DFT results

- Ru_5 cluster on α-cristobalite SiO₂(101) (2.4 OSiMe3/nm², 2.4 OH/nm²): r²SCAN+rVV10 (remark: this method missed its lab check; reactions weren't searched for, so a lower one may exist) energy of a surface-bond-breaking form relative to the ground-state intact form -1.27 eV
- a 3-atom W cluster on monolayer MoTe2: r²SCAN+rVV10 (remark: this method missed its lab check; reactions weren't searched for, so a lower one may exist) energy of a surface-bond-breaking form relative to the ground-state intact form -8.52 eV